Simulation summary

r2SCAN on HSE06 geometries predicts that the C_Si–H_i complex in α-quartz SiO2 (charge 0, spin 1/2, about C1 symmetry, nucleus: O with 1 C at 1.37 Å and 1 Si at 1.65 Å, 1.37 Å from the atom with the most spin) (remark: this charge is never the stable one) has a C_Q(¹⁷O) of -9.09 MHz and a ∫(ρ↑ − ρ↓) dV over the atom's Voronoi cell of 0.084 electrons.